We ran harmonic transition-state theory on r2SCAN+rVV10//rev-vdW-DF2 on Al(CH3)Cl2* → AlCl2* + CH3* on Rh(211) (remark: the same calculation in rev-vdW-DF2 missed its lab check on barriers; the slab's lower magnetic state isn't used) and found that its log10(k_f/s⁻¹) at 200 °C is 12.0, its log10(k_f/s⁻¹) at 300 °C is 12.1, its log10(k_f/s⁻¹) at 400 °C is 12.2, its lg(k_rev/s⁻¹) at 300 °C, site-normalised, unit coverages is 6.8 and its log₁₀ of the surface reaction probability per collision from the gas phase at 300 °C is 0.0.
We ran HSE06 hybrid DFT on a ruthenium-for-germanium substitution (RuGe) in rhombohedral germanium telluride (remark: spin-orbit coupling matters here, and is left out; less sure for a partly filled d or f shell; this method missed its lab check) and found that its (0/3-) defect level above the top of the valence band is 0.42 eV and its (0/3-) defect level below the bottom of the conduction band is 0.31 eV.
When the ionizing collision of an electron with a free GeF₂Br molecule producing GeFBr + F⁺ + 2e is calculated with B2GP-PLYP-D3(BJ)//ωB97X-D3(BJ) (remark: not checked against measurements), the E_th (thermochemical, 0 K) is 20.48 eV.
We ran transition-state theory on ωB97M-V//r2SCAN+rVV10 on HfCl4 adsorbed on a full inhibitor layer of pyrrole (bound by pyrrole + OH* → C4H4N* + H2O; 3.3 per nm²), less one molecule per cell, on amorphous HfO₂ with 6.7×10¹⁴ OH/cm² (1.19 nm² cell, gas at 10 Pa) (remark: not checked against measurements; one patch of a glass that a learned potential made; with estimated vibrations) and found that its log10 θ_mol,eq (fractional, non-reactive) at 250 °C is 0.0.
When the etch step (*Si)3Si• + CF4(g) → (*Si)3SiF + CF3(g) (the dangling bond taking F from CF4) on Si(111) with a single hydrogen atom chemisorbed on each first-layer silicon atom (1.15 nm² cell) is calculated with transition-state theory on RPBE//r2SCAN+rVV10 (remark: r2SCAN+rVV10 missed its lab check on barriers; semilocal DFT tends to lower or remove radicals' barriers), the log10 of the reaction rate per free site in s⁻¹ from the gas phase at 1 Torr and 25 °C is -16.8, the log10 of the reaction rate per free site in s⁻¹ from the gas phase at 1 Torr and 250 °C is -8.1 and the log10 of the reaction rate per free site in s⁻¹ from the gas phase at 1 Torr and 600 °C is -3.2.
When the first transition state in the aqueous cleavage of the Si-O bond of Si(CH3)3-OSi(OH)3 (a cluster model of a silylated oxide or low-k film) by F⁻ (3 further explicit waters, etchant at 1 mol/L, associative path; at this point: Si-F forms) is calculated with B3LYP-D4/C-PCM, the Si–O distance to the leaving group is 1.783 Å, the magnitude of the imaginary vibrational frequency is 106 cm⁻¹, the internuclear distance of the nascent Si–F bond is 2.186 Å and the forming bond–leaving group bond angle is 172 °.
We ran harmonic transition-state theory on rev-vdW-DF2 on the reaction C2H4* → CH2CH* + H* on Si-terminated tetragonal MoSi2(112) (remark: this method missed its lab check on barriers; the surface itself rearranges) and found that its log10(k_f/s⁻¹) at 200 °C is 1.7, its log10(k_f/s⁻¹) at 300 °C is 3.7, its log10(k_f/s⁻¹) at 400 °C is 5.0, its lg(k_rev/s⁻¹) at 300 °C, site-normalised, unit coverages is 3.2 and its log₁₀ of the surface reaction probability per collision from the gas phase at 300 °C is -2.4.
We ran scalar-relativistic ωB97M-V on the Ca–Co pair (neutral atoms, isolated) (lowest electronic state found, head-on collision, by centre-of-mass energy) (remark: not checked against measurements) and found that its r_min(E = 1000 eV) is 0.503 Å and its r_min(E = 3000 eV) is 0.3361 Å.
We ran optB88-vdW//rev-vdW-DF2 on the dissociation of adsorbed NO into adsorbed N and adsorbed O on the Si-terminated (111) surface of C54 TiSi₂ (remark: not checked against measurements) and found that its ΔE of reaction with adsorbates at infinite separation is -3.11 eV.
When gold on a lattice site (AuC) in carbon (C) (Fd3̄m, No. 227) (in its lowest form at each charge) is calculated with DD-r2SCAN (remark: the spin is unsure), the minimum principal component of the elastic dipole tensor, charge state -1, Fermi level at the valence band maximum (positive for expansion) is 42.4 eV, the middle eigenvalue of the elastic dipole tensor, charge state -1, E_F at the valence band maximum (positive for lattice expansion) is 42.4 eV and the largest principal value of the elastic dipole tensor in charge state -1 with the Fermi level at the VBM (positive for lattice expansion) is 57.1 eV.
When an osmium-for-silicon substitution (OsSi) in beta-silicon nitride (net spin 0 μB at charge 0 and 1 μB at charge -1) is calculated with DD-r2SCAN (remark: such values missed their lab check), the E_em for electron capture at q = 0 (vertical, if radiative) is 2.18 eV, the vertical defect-to-conduction-band transition energy, initial charge -1 is 3.89 eV, the E_em for hole capture at q = -1 (vertical, if radiative) is 3.07 eV and the vertical photoionization energy for hole emission from charge state 0 is 4.78 eV.
We ran RPBE on r2SCAN geometries on molybdenum diffusing by the vacancy mechanism in ruthenium (Ru) (P6₃/mmc, No. 194) (on Ru's site, paired with a vacancy of Ru) (remark: the same calculation in r2SCAN missed its lab check on differences between solutes) and found that its activation energy for diffusion including vacancy formation, thermal equilibrium vacancies is 4.77 eV and its Q at fixed vacancy concentration is 2.12 eV.
When the gas-phase dissociation Fe(allyl)⁻ → Fe + allyl⁻ is calculated with ωB97M-V//ωB97X-D3(BJ) (remark: not checked against measurements), the energy of dissociation at 0 K is 1.51 eV.
We ran RPBE on the vacancy-mediated jump of one Zr solute atom into an adjacent vacant Ag site in silver (Ag) (Fm3̄m, No. 225) (2.9 Å jump with fractional vector 0, 0.5, 0.5) (remark: not checked against measurements; may depend on the cell's size) and found that its activation barrier for the jump is 0.54 eV.
We ran TASK on r2SCAN geometries on InAs (F-43m) with Se on 1.56% of the As sites (2.8×10²⁰ cm⁻³) (periodic array of neutral dopants, at the undoped r2SCAN+rVV10 lattice, no spin-orbit coupling) (remark: the same calculation in HSE06 missed its lab check; the sampled k-points may miss some valleys) and found that its optical band gap widening (undoped host, same electron concentration, jellium background) is 1.221 eV, its electron optical mass in the jellium-doped pure host at equal carrier density is 0.255 m_0 and its unscreened ħω_p (undoped host, same electron count, jellium background) is 1.23 eV.
We ran r2SCAN with HSE06 band edges on a titanium-for-tantalum substitution (TiTa) in B-tantalum pentoxide (remark: less sure for a partly filled d or f shell; the host's gap is unsure; this method missed its lab check) and found that its (-/2-) defect level above the top of the valence band is 4.38 eV and its (-/2-) defect level below the bottom of the conduction band is 0.36 eV.
We ran ωB97X-D3(BJ) on gaseous TiEt⁻ (triplet, anion of: ethyltitanium) and found that its net Hirshfeld charge on the Ti atom is -0.53 e, its ethyl ligand charge (Hirshfeld) is -0.47 e, its spin population (Hirshfeld) of the titanium atom is 1.98 and its Hirshfeld spin on the Et ligand is 0.02.
When an O atom (bonded to 3 Ga; 3.19 Å from the defect) at interstitial H (charge -1; as H on metal; nearest metals Ga at 1.6 Å, Zn at 1.9 Å, Ga at 2.5 Å, Zn at 3.2 Å and Zn at 3.5 Å) in non-crystalline In–Ga–Zn oxide with [In]:[Ga]:[Zn] = 1:3:6 is calculated with HSE06 on r2SCAN geometries (remark: such values missed their lab check; a learned potential made the glass; usually not the lowest form at this charge), the electric quadrupole coupling constant C_Q of the O-17 nucleus is 5.42 MHz.
When an In atom (bonded to 5 O; 3.36 Å from the defect) at an O vacancy (charge +2; the missing O was bonded to 2 In and 2 Zn; nearest metals In at 2.2 Å, Zn at 2.3 Å, Zn at 2.4 Å, In at 2.5 Å and In at 3.4 Å) in amorphous In-Ga-Zn oxide (In:Ga:Zn = 4:2:3) is calculated with r2SCAN meta-GGA (remark: not checked against measurements; a learned potential made the glass; without the cell's charged background, about 0.2 eV higher per unit of positive charge; with the core hole its sign may differ), the initial-state indium 1s core-electron binding energy minus its mean value in the film without defects is 0.14 eV and the defect-induced initial-state shift in the In 1s binding energy of the same atom is -0.06 eV.
When gaseous GeOI⁻ (singlet, anion of: iodooxogermanium) is calculated with ωB97X-D3(BJ), the ZPE correction is 0.078 eV.
When the reaction CCN* → C2* + N* on Ir(211) is calculated with harmonic transition-state theory on optB88-vdW//rev-vdW-DF2 (remark: the same calculation in rev-vdW-DF2 missed its lab check on barriers), the log10(k_f/s⁻¹) at 200 °C is -3.7, the log10(k_f/s⁻¹) at 300 °C is -0.8, the log10(k_f/s⁻¹) at 400 °C is 1.2 and the lg(k_rev/s⁻¹) at 300 °C, site-normalised, unit coverages is -6.8.
We ran transition-state theory on rev-vdW-DF2//r2SCAN+rVV10 on the reaction EtI → I* + C2H5* (EtI = iodoethane) on amorphous Al₂O₃ with 7.2×10¹⁴ OH/cm² (1.11 nm² cell, gas at 10 Pa) (remark: this method missed its lab check on sticking probabilities; one patch of a glass that a learned potential made; other bonds change too; the slab has a lower form; with estimated vibrations) and found that its log10 of the surface reaction rate constant relative to the adsorbed state, k in s⁻¹, T = 250 °C is -0.3.
We ran RPBE//rev-vdW-DF2 on an adlayer of Cp on Si-terminated TiSi(210) (axes b < c < a) (1.95 nm² cell) (remark: not checked against measurements) and found that its mean formation energy per adsorbate at 0.5 per nm², against CH₄(g) and H₂(g) is 6.10 eV, its mean formation energy per adsorbate at 1.0 per nm², against CH₄(g) and H₂(g) is 6.10 eV, its mean formation energy per adsorbate at 1.5 per nm², against CH₄(g) and H₂(g) is 6.17 eV, its mean formation energy per adsorbate at 2.1 per nm², against CH₄(g) and H₂(g) is 6.21 eV and its mean formation energy per adsorbate at 2.6 per nm², against CH₄(g) and H₂(g) is 6.45 eV.
We ran GGA-PBEsol on an adsorbed tantalum cluster of 5 atoms on clean TiN(100) (unreacted with the surface) (remark: the same calculation in r2SCAN+rVV10 missed its lab check) and found that its energy of the heaped or upright form less the flat-lying form is -0.07 eV.